{"compound": "orthorhombic In₂S₃ (indium sulphide)", "space_group": "#55", "method": "rVV10", "calculated minimum vertical band gap [eV]": 0.876, "experiment": "In2S3 (β, I41/amd): smallest direct gap 2.03 eV (300 K, optical)"}